Calculated properties

Compound	Space group	System	Functional	Remark	Result
zinc-blende GeSi	F-43m	Cr on Ge's site, ordered model, charge -1, 3 unpaired electrons, no free-carrier scattering, 1e20 defects/cm³	HSE06 (partly with r2SCAN force constants) + T-matrix and Boltzmann transport	the same calculation in r2SCAN missed its lab check on dopants that give free carriers; leaves out scattering by the defect's spin or reorientation; rough, as its electronic state depends on the k-points; the real, disordered material conducts heat much less well; rough, as an atom is too loosely held to be harmonic	average defect scattering rate of 0.5 THz phonons from the force-constant difference alone 1200 ns⁻¹; average defect scattering rate of 1 THz phonons from the force-constant difference alone 46 ns⁻¹; average defect scattering rate of 1.5 THz phonons from the force-constant difference alone 29 ns⁻¹; average defect scattering rate of 2 THz phonons from the force-constant difference alone 37 ns⁻¹; average defect scattering rate of 3 THz phonons from the force-constant difference alone 110 ns⁻¹; average defect scattering rate of 4 THz phonons from the force-constant difference alone 83 ns⁻¹
β-gallium oxide	-	Na atom occupying a Ga lattice site, octahedral Ga position, charge q = 0, defect density 1e20 cm⁻³	HSE06 (partly with r2SCAN force constants) + T-matrix and Boltzmann transport	the same calculation in r2SCAN missed its lab check; the longest shear waves are probably too slow; rough, as an atom is too loosely held to be harmonic	average defect scattering rate of 1 THz phonons from the force-constant difference alone 15 ns⁻¹
indium gallium zinc oxide (ZnInGaO4)	#160	P atom occupying an O lattice site, ordered model, O site with 3 Ga and 1 Zn neighbors, q = -1, defect density 1e20 cm⁻³, without phonon-carrier scattering	HSE06 (partly with r2SCAN force constants) + T-matrix and Boltzmann transport	the same calculation in r2SCAN missed its lab check on dopants that give free carriers; the defect's scattering is probably a little low; the real, disordered material conducts heat much less well	average defect scattering rate of 0.5 THz phonons from the force-constant difference alone 0.17 ns⁻¹; average defect scattering rate of 1 THz phonons from the force-constant difference alone 4.3 ns⁻¹
rutile SnO2	P42/mnm	C on O's site, charge -1, 1 unpaired electron, no free-carrier scattering, 1e20 defects/cm³	HSE06 (partly with r2SCAN force constants) + T-matrix and Boltzmann transport	the same calculation in r2SCAN missed its lab check on dopants that give free carriers; the defect's scattering is probably a little low; leaves out scattering by the defect's spin or reorientation	average defect scattering rate of 1.5 THz phonons from the force-constant difference alone 0.24 ns⁻¹; average defect scattering rate of 2 THz phonons from the force-constant difference alone 0.82 ns⁻¹; average defect scattering rate of 3 THz phonons from the force-constant difference alone 8.8 ns⁻¹; average defect scattering rate of 4 THz phonons from the force-constant difference alone 25 ns⁻¹; average defect scattering rate of 6 THz phonons from the force-constant difference alone 27 ns⁻¹; average defect scattering rate of 8 THz phonons from the force-constant difference alone 56 ns⁻¹
monoclinic hafnium oxide	#14	Ni atom occupying a Hf lattice site, charge state -2, 2 unpaired electrons, free-carrier scattering neglected, defect concentration 1 × 10²⁰ cm⁻³	HSE06 (partly with r2SCAN force constants) + T-matrix and Boltzmann transport	the same calculation in r2SCAN missed its lab check on dopants that give free carriers; the defect's scattering is probably a little low; leaves out scattering by the defect's spin or reorientation; the host's anharmonic force constants fit less well than usual	average defect scattering rate of 1.5 THz phonons from the force-constant difference alone 7.7 ns⁻¹; average defect scattering rate of 2 THz phonons from the force-constant difference alone 80 ns⁻¹; average defect scattering rate of 3 THz phonons from the force-constant difference alone 70 ns⁻¹; average defect scattering rate of 4 THz phonons from the force-constant difference alone 60 ns⁻¹; average defect scattering rate of 6 THz phonons from the force-constant difference alone 79 ns⁻¹; average defect scattering rate of 8 THz phonons from the force-constant difference alone 80 ns⁻¹
4H-SiC	P63mc	W on C's site, 4H polytype, hexagonal (h) C site, charge +3, 1 unpaired electron, W relaxed off the site, like an interstitial beside a vacancy, no free-carrier scattering, 1e20 defects/cm³	r2SCAN + T-matrix and Boltzmann transport	this method missed its lab check on dopants that give free carriers; the defect's scattering is probably a little low; leaves out scattering by the defect's spin or reorientation	average defect scattering rate of 2 THz phonons from the force-constant difference alone 0.74 ns⁻¹; average defect scattering rate of 3 THz phonons from the force-constant difference alone 5.8 ns⁻¹; average defect scattering rate of 4 THz phonons from the force-constant difference alone 63 ns⁻¹; average defect scattering rate of 6 THz phonons from the force-constant difference alone 78 ns⁻¹; average defect scattering rate of 8 THz phonons from the force-constant difference alone 200 ns⁻¹; average defect scattering rate of 12 THz phonons from the force-constant difference alone 220 ns⁻¹
wurtzite ZnO	P63mc	K on Zn's site, charge -1, no free-carrier scattering, 1e20 defects/cm³	HSE06 (partly with r2SCAN force constants) + T-matrix and Boltzmann transport	the same calculation in r2SCAN missed its lab check on dopants that give free carriers; the defect's scattering is probably a little low	average defect scattering rate of 1.5 THz phonons from the force-constant difference alone 14 ns⁻¹; average defect scattering rate of 2 THz phonons from the force-constant difference alone 110 ns⁻¹; average defect scattering rate of 3 THz phonons from the force-constant difference alone 56 ns⁻¹; average defect scattering rate of 4 THz phonons from the force-constant difference alone 48 ns⁻¹
cubic diamond (carbon)	-	substitutional Ca impurity, with 1 × 10²⁰ cm⁻³ of charge-neutral defects	r2SCAN + T-matrix and Boltzmann transport	this method missed its lab check; rough, as its electronic state depends on the k-points; sensitive to a small gap between the defect's levels	average defect scattering rate of 4 THz phonons from the force-constant difference alone 1.1 ns⁻¹; average defect scattering rate of 6 THz phonons from the force-constant difference alone 7.3 ns⁻¹; average defect scattering rate of 8 THz phonons from the force-constant difference alone 47 ns⁻¹; average defect scattering rate of 12 THz phonons from the force-constant difference alone 190 ns⁻¹; average defect scattering rate of 16 THz phonons from the force-constant difference alone 190 ns⁻¹; average defect scattering rate of 24 THz phonons from the force-constant difference alone 140 ns⁻¹